Computed values

According to HSE06, C on As's site with added H near the interface of Al2O3 on As-terminated In0.5Ga0.5As(001) (distance from interface 1 3.8 Å, within In₀.₅Ga₀.₅As, upper (001) face ending in As and adjoining Al₂O₃) (remark: one site in one model; shallow levels aren't counted) has a thermodynamically stable charge state for all Fermi levels in the In₀.₅Ga₀.₅As gap of 0.00 e.